Computed values

| Crystal | Symmetry | Case | Theory | Remark | Result |
|---|---|---|---|---|---|
| ZrN | Fm-3m | osmium diffusing by the vacancy mechanism, on Zr's site, paired with a vacancy of Zr | r2SCAN | a structure wasn't relaxed in its final electronic state | Bader charge on Os in the most stable configuration 0.86 e; local magnetic moment on Os in the most stable configuration 0 μ_B; defect relaxation volume in the ground state -7.4 Å^3; nearest osmium-nitrogen separation in the lowest-energy state 2.20 Å |
| Ta4N3 | I4/mmm | osmium dopant on a tantalum site (OsTa), vacancy-ordered rock-salt structure, the lowest of the inequivalent sites | r2SCAN | - | net Bader charge of osmium 0.18 e; atomic magnetic moment of osmium 0 μ_B; trace of the relaxation volume tensor -2.3 Å^3; d_min(Os-N) 2.11 Å |
| RhAl | Pm-3m | osmium dopant on a rhodium site (OsRh) | r2SCAN | - | net Bader charge of osmium -3.04 e; atomic magnetic moment of osmium 0 μ_B; trace of the relaxation volume tensor 0.2 Å^3; d_min(Os-Al) 2.57 Å; d_min(Os-Rh) 3.00 Å |
| TiN | Fm-3m | interstitial osmium diffusion | r2SCAN | - | Bader charge on Os in the most stable configuration 0.20 e; local magnetic moment on Os in the most stable configuration 0 μ_B; defect relaxation volume in the ground state 25.7 Å^3; nearest osmium-nitrogen separation in the lowest-energy state 1.95 Å; nearest osmium-titanium separation in the lowest-energy state 2.13 Å |